Simulation summary

Within r²SCAN+rVV10, NbTeF$_{2}$ in P2/m, monoclinic is found to have a magnetic moment per atom of 0.0 Bohr magnetons per atom. MgS in P4$_{2}$/mnm, tetragonal was studied in r²SCAN, where its magnetic moment per atom equals 0.0 Bohr magnetons per atom. Within r²SCAN+rVV10, Ge2SiP4 in I-42m is found to have a magnetic moment per atom of 0.0 Bohr magnetons per atom. SnRh$_{2}$ZnO$_{6}$ in C2/m, monoclinic was studied in r²SCAN+rVV10, where its magnetic moment per atom equals 0.0 Bohr magnetons per atom. Rh$_{2}$BaGe$_{2}$As$_{4}$ in P1, triclinic was studied in r²SCAN, where its magnetic moment per atom equals 0.0 Bohr magnetons per atom. Al$_{3}$SrB in Pmmm, orthorhombic was studied in r²SCAN, where its magnetic moment per atom equals 0.0 Bohr magnetons per atom. RuZnCu$_{2}$O$_{4}$ in C2/m, monoclinic was studied in r²SCAN, where its magnetic moment per atom equals 0.0 Bohr magnetons per atom. TaCu$_{3}$O$_{4}$ in C2/c, monoclinic was studied in r²SCAN, where its magnetic moment per atom equals 0.0 Bohr magnetons per atom. TeSeO in P1, triclinic was studied in r²SCAN+rVV10, where its magnetic moment per atom equals 0.0 Bohr magnetons per atom. Within r²SCAN+U, V$_{2}$Si$_{2}$O$_{7}$ in P$\bar{1}$, triclinic is found to have a magnetic moment per atom of 0.0 Bohr magnetons per atom. Within r²SCAN, ScMnMg$_{3}$N$_{4}$ in Cm, monoclinic is found to have a magnetic moment per atom of 0.0 Bohr magnetons per atom. Within r²SCAN+U, MoV$_{2}$O$_{5}$ in C2/c, monoclinic is found to have a magnetic moment per atom of 0.8 Bohr magnetons per atom. Within r²SCAN, Al$_{2}$NbTi$_{2}$ in C2/m, monoclinic is found to have a magnetic moment per atom of 0.0 Bohr magnetons per atom. Zn$_{2}$YLiS$_{4}$ in P$\bar{3}$m1, trigonal was studied in r²SCAN+rVV10, where its magnetic moment per atom equals 0.0 Bohr magnetons per atom. SnTiAg$_{2}$O$_{6}$ in C2, monoclinic was studied in r²SCAN+rVV10, where its magnetic moment per atom equals 0.0 Bohr magnetons per atom. Within r²SCAN+rVV10, NbRuSe4 in P2/m (remark: the magnetic order is undecided) is found to have a magnetic moment per atom of 0.0 Bohr magnetons per atom.